Computed values

Within r²SCAN+rVV10 on rev-vdW-DF2 geometries, an ordered monolayer of the carboxylic acid C12H24O3 (R-COOH → RCOO* + ½ H2, R = 11-hydroxyundecyl) on bare Ag(111) (5.56 molecules per nm², 2 per cell) (remark: this kind of calculation missed its lab check; such changes were mostly too negative) is found to have a coating-induced work function change of 0.49 eV.

The recoil ejection of Ti from the surface of initially clean TiN(100) with 1.4/nm² of its N exchanged for O (kick along the outward normal to Ti, 4 Ti-N and 1 Ti-O bonds to the surface, 0.20 Å below the highest atom, 0.71 nm² cell at 0 K) was studied in r²SCAN molecular dynamics (remark: not checked against measurements; the free atom's calculated spin isn't the real one's; from the kinematics of one elastic head-on hit from behind, so not a sputtering threshold), where its min. He ion impact energy for threshold recoil equals 30.3 eV, its min. Ne ion impact energy for threshold recoil equals 10.3 eV, its min. Ar ion impact energy for threshold recoil equals 8.69 eV, its min. Kr ion impact energy for threshold recoil equals 9.32 eV, its min. Xe ion impact energy for threshold recoil equals 11.0 eV and its electron beam energy at the knock-on threshold equals 162 keV.

Within PBEsol on HSE06 geometries, a Ca substitutional on Hf next to a Zr substitutional on Hf (Ca_Hf–Zr_Hf) in monoclinic hafnium oxide (charge -1, spin 1/2, about C1 symmetry, nucleus: Hf with 7 O at 1.97 to 2.27 Å, 2.12 Å from the atom with the most spin) (remark: this charge is never the stable one; the isotropic part lacks core polarization) is found to have an isotropic component of the ¹⁷⁷Hf hyperfine tensor of -14.8 MHz and an axial part (A∥ − A_iso)/2 of the ¹⁷⁷Hf hyperfine tensor of 2.24 MHz.

Within DFT-r2SCAN, nickel monoaluminide (NiAl) [Pm-3m] ((110)[001] shear with a fixed superimposed hydrostatic pressure of 4 GPa, other stresses relaxed to their hydrostatic values, stress and strain in excess of the hydrostatic preload) is found to have a τ_true at shear strain γ = 1.4% of 1.98 GPa, a τ_true at shear strain γ = 3.5% of 4.94 GPa, a τ_true at shear strain γ = 7% of 9.63 GPa, a τ_true at shear strain γ = 10.5% of 13.6 GPa, a τ_true at shear strain γ = 14% of 16.8 GPa and a τ_true at shear strain γ = 17.5% of 18.8 GPa.

Within r²SCAN+rVV10, GaN(0001) with every outermost Ga singly capped (NH2:NH3 = 3:1), following NH2 → Cl ligand exchange at 8.6 nm⁻² (A = 1.05 nm² per surface cell) (remark: from a provisional projection; the polar slab has an unscreened field) is found to have an ICOHP(Cl-Ga), mean for added Cl bonded to 1 Ga of -6.62 eV and an ICOBI bond index of the Cl–Ga bonds, averaged over added Cl with Ga coordination number 1 of 0.81.

A Cl atom (in Cl2HSi; bonded to Si; Cl-Si 2.07 Å) of reacted SiHCl3 (split into Cl2HSi (on O) and Cl (on Zn)) on fluorinated wurtzite ZnO(10-10) with 11.9 F per nm² (surface coverage 0.75 nm⁻²) was studied in PBEsol ΔSCF on r²SCAN+rVV10 geometries (remark: not checked against measurements; the surface is metastable, as it has a lower form; other products may be lower), where its Cl 2p3/2 binding energy minus that of Cl bonded to Si in gaseous SiHCl3 equals 0.19 eV.

Within HISS, interstitial O in amorphous In-Ga-Zn oxide (In:Ga:Zn = 2:3:1) (at a site where it rests at charge 0 as a peroxide ion, with O bonded to Ga at 1.90 Å, In at 2.16 Å, and O bonded to Ga at 1.94 Å, Zn at 2.18 Å, Fermi level at the conduction band minimum, against ½O2) (remark: a learned potential made the glass; not checked against measurements, and a related check on crystals missed; one site in one model) is found to have an E_form, charge state 0 of 0.90 eV.

Within DFT-r2SCAN, an O atom (bonded to 3 In and 1 Zn; 3.11 Å from the defect) at an O vacancy (charge +2; the missing O was bonded to 2 In and 2 Zn; nearest metals Zn at 2.1 Å, In at 2.2 Å, In at 2.3 Å, Zn at 2.4 Å and Zn at 3.2 Å) in amorphous In-Ga-Zn-O (In:Ga:Zn = 5:1:6) (remark: not checked against measurements; a learned potential made the glass; without the cell's charged background, about 0.2 eV higher per unit of positive charge; with the core hole its sign may differ) is found to have a ΔE_B(O 1s, initial state) with respect to the pristine-film O average of 0.06 eV and an initial-state chemical shift of the O 1s XPS binding energy from the same atom's defect-free value of 0.08 eV.